First-principles data

DFT (r2SCAN) run on zinc-blende indium bismuthide finished: electronic DOS in a window of about ±0.4 eV centered on the Fermi energy = 0.087 states/eV per atom, VRH shear modulus G = 16.58 GPa, polycrystalline Young's modulus (Hill) = 43.17 GPa, C11 = 50.76 GPa, C12 = 28.99 GPa, C44 = 22.00 GPa
DFT (PBEsol) run on CoFeCaSi2 (space group I-4m2, no. 119) finished: electronic DOS in a window of about ±0.4 eV centered on the Fermi energy = 0.655 states/eV per atom, highest zone-center phonon frequency of the computed cell = 425.2 cm-1, mixing enthalpy with respect to I4/mmm CaFe2Si2 and I4/mmm CaCo2Si2 = -10.84 meV atom⁻¹
DFT (r2SCAN) run on RuZrSi (space group Pnma, no. 62) finished: electronic DOS in a window of about ±0.4 eV centered on the Fermi energy = 0.434 states/eV per atom, VRH shear modulus G = 91.12 GPa, polycrystalline Young's modulus (Hill) = 236.2 GPa, VRH Poisson's ratio = 0.296, longitudinal wave velocity of the polycrystalline aggregate = 6.452 km s⁻¹, transverse acoustic velocity vT in polycrystalline form = 3.472 km s⁻¹
WC run on InAg2 (space group C2/c, no. 15) finished: electronic DOS in a window of about ±0.4 eV centered on the Fermi energy = 0.274 states/eV per atom
r²SCAN+rVV10 run on La3Fe6Si2Ge (space group C2/m) finished: electronic DOS in a window of about ±0.4 eV centered on the Fermi energy = 0.755 states/eV per atom, spin polarization near EF = -19.64 %, maximum local spin moment = 2.224 μ_B
hybrid DFT (HSE06) run on Ba2GaTe4 (space group P21/m) finished: electronic DOS in a window of about ±0.4 eV centered on the Fermi energy = 0.062 states/eV per atom
DFT (LDA) run on GaIn2NSb2 (space group P-4m2, no. 115) finished: electronic DOS in a window of about ±0.4 eV centered on the Fermi energy = 0.262 states/eV per atom
DFT (r2SCAN) run on SnIn3Ag8 (space group Imm2, no. 44) finished: electronic DOS in a window of about ±0.4 eV centered on the Fermi energy = 0.265 states/eV per atom, highest zone-center phonon frequency of the computed cell = 152.9 cm-1, mixing enthalpy with respect to Cmcm Ag2In and Cmcm Ag2Sn = -3.275 meV atom⁻¹
PBEsol+SOC run on L10 FeCo finished: electronic DOS in a window of about ±0.4 eV centered on the Fermi energy = 1.646 states/eV per atom, maximum local spin moment = 2.310 μ_B, largest magnitude of the atomic orbital moment μL = 0.087 μ_B; vs observed: FeCo (Pm-3m): ordered moment 2.9 μB (for Fe)
r²SCAN+SOC run on PbSnMo (space group Ima2, no. 46) finished: electronic DOS in a window of about ±0.4 eV centered on the Fermi energy = 0.493 states/eV per atom, mixing enthalpy with respect to I4/mcm MoSn2 and I4/mcm MoPb2 = 16.02 meV atom⁻¹
DFT (r2SCAN) run on Sn2Ir3CoSc6 (space group I4mm, no. 107) finished: electronic DOS in a window of about ±0.4 eV centered on the Fermi energy = 0.413 states/eV per atom, spin polarization near EF = 3.11 %, VRH shear modulus G = 49.18 GPa, polycrystalline Young's modulus (Hill) = 127.8 GPa, highest zone-center phonon frequency of the computed cell = 314.9 cm-1, maximum local spin moment = 1.381 μ_B
mBEEF run on AlZnPt2 (space group P4/mmm, no. 123) finished: electronic DOS in a window of about ±0.4 eV centered on the Fermi energy = 0.208 states/eV per atom